Formula  Symmetry  Method  Result
monoclinic LaRbSiSe4  P2_1  r2SCAN+rVV10  average net Bader charge per Rb atom 0.83 e; average net Bader charge per La atom 1.87 e; average net Bader charge per Si atom 2.25 e; average net Bader charge per Se atom -1.24 e
monoclinic MoBaF5  C2/c  r2SCAN+U  average net Bader charge per Ba atom 1.76 e; average net Bader charge per Mo atom 2.19 e; average net Bader charge per F atom -0.79 e
rhombohedral LuLi3S3  R-3  r2SCAN  average net Bader charge per Li atom 0.88 e; average net Bader charge per Lu atom 2.00 e; average net Bader charge per S atom -1.55 e
La6Bi2AsTe3  C2/m  r2SCAN+rVV10  average net Bader charge per La atom 1.55 e; average net Bader charge per Bi atom -1.61 e; average net Bader charge per As atom -1.86 e; average net Bader charge per Te atom -1.40 e
monoclinic Ti2Tl5Cl12  C2  r2SCAN+U+rVV10  average net Bader charge per Tl atom 0.74 e; average net Bader charge per Ti atom 2.02 e; average net Bader charge per Cl atom -0.64 e
Ti4CrBi2  I4/mcm  r2SCAN  average net Bader charge per Ti atom 1.05 e; average net Bader charge per Cr atom -1.74 e; average net Bader charge per Bi atom -1.24 e
Sr4Al5  P63/mmc  r2SCAN  average net Bader charge per Sr atom 1.18 e; average net Bader charge per Al atom -0.94 e
tetragonal Al2Au5Ca2  P4/mmm  r2SCAN  average net Bader charge per Ca atom 1.46 e; average net Bader charge per Au atom -1.13 e; average net Bader charge per Al atom 1.36 e
orthorhombic Ba2SiS4  Pnma  r2SCAN+rVV10  average net Bader charge per Ba atom 1.53 e; average net Bader charge per Si atom 2.73 e; average net Bader charge per S atom -1.45 e
monoclinic Al2Fe2Y2C  C2/m  r2SCAN  average net Bader charge per Y atom 1.65 e; average net Bader charge per Fe atom -0.59 e; average net Bader charge per Al atom -0.20 e; average net Bader charge per C atom -1.73 e
rhombohedral GaMn8Nb3  R3m  r2SCAN  average net Bader charge per Nb atom 0.70 e; average net Bader charge per Mn atom -0.24 e; average net Bader charge per Ga atom -0.19 e
triclinic C16H17NO4S2  P-1  r2SCAN+rVV10  average net Bader charge per C atom 0.29 e; average net Bader charge per H atom 0.07 e; average net Bader charge per O atom -1.17 e; average net Bader charge per N atom -1.24 e; average net Bader charge per S atom 0.06 e
tetragonal PdK3H3  P4_2/mnm  r2SCAN  average net Bader charge per K atom 0.78 e; average net Bader charge per Pd atom -0.62 e; average net Bader charge per H atom -0.57 e
monoclinic C14H16N2O6  P2_1/c  r2SCAN+rVV10  average net Bader charge per C atom 0.55 e; average net Bader charge per H atom 0.13 e; average net Bader charge per O atom -1.21 e; average net Bader charge per N atom -1.31 e
tetragonal Pt4ScCa2Ge3  P-4m2  r2SCAN  average net Bader charge per Ca atom 1.44 e; average net Bader charge per Sc atom 1.58 e; average net Bader charge per Pt atom -1.19 e; average net Bader charge per Ge atom 0.10 e
orthorhombic Ti6AsN4  Cmcm  r2SCAN  average net Bader charge per Ti atom 1.53 e; average net Bader charge per As atom -1.75 e; average net Bader charge per N atom -1.86 e
Cd2SiAs4  Pnma  r2SCAN  average net Bader charge per Cd atom 0.59 e; average net Bader charge per Si atom 1.18 e; average net Bader charge per As atom -0.59 e
orthorhombic V3F10  Pmma  r2SCAN+U  average net Bader charge per V atom 2.27 e; average net Bader charge per F atom -0.68 e
Cd3BeTe4  P-43m  r2SCAN+rVV10  average net Bader charge per Cd atom 0.59 e; average net Bader charge per Be atom 1.55 e; average net Bader charge per Te atom -0.83 e
orthorhombic CrBa2F6  Cmce  r2SCAN+U  average net Bader charge per Ba atom 1.72 e; average net Bader charge per Cr atom 1.56 e; average net Bader charge per F atom -0.83 e
Tl2BaCaCl6  P21/c  r2SCAN+rVV10  average net Bader charge per Tl atom 0.75 e; average net Bader charge per Ba atom 1.61 e; average net Bader charge per Ca atom 1.60 e; average net Bader charge per Cl atom -0.78 e
tetragonal SnPt6Mn  P4/mmm  r2SCAN  average net Bader charge per Mn atom 1.13 e; average net Bader charge per Pt atom -0.39 e; average net Bader charge per Sn atom 1.24 e
orthorhombic Ga2RhTi  Cmcm  r2SCAN  average net Bader charge per Ti atom 1.42 e; average net Bader charge per Rh atom -1.31 e; average net Bader charge per Ga atom -0.06 e
cubic Zn2AuLa  F-43m  r2SCAN  average net Bader charge per La atom 1.44 e; average net Bader charge per Au atom -1.13 e; average net Bader charge per Zn atom -0.15 e